a 6-atom Co cluster on bare rutile TiO2(110) (lowest form found, unreacted with the surface) was studied in HSE06+D3(BJ)//r²SCAN+rVV10 (remark: the same calculation in r2SCAN+rVV10 missed its lab check; includes a change of depth between the clusters; another search's cluster is lower in this method; the program warned about an electronic state; depends on the slab's thickness), where its energy to split into adsorbed clusters of 4 and 2 atoms equals 1.37 eV.